Computed values

Task: estimate the r2SCAN+rVV10 result for O adsorbed on clean Cu(111), coverage 18.2 nm⁻² (0.66 nm² cell) (remark: a rebuilt layer, which a real surface needn't reach; from a provisional projection; r2SCAN+rVV10's magnetism here may be an artefact).
Answer: mean ICOHP per O–Cu bond for added O coordinated to 4 Cu and lying more than 0.6 Å below at least one of them -2.32 eV and mean ICOBI per O–Cu bond for added O coordinated to 4 Cu and lying more than 0.6 Å below at least one of them 0.29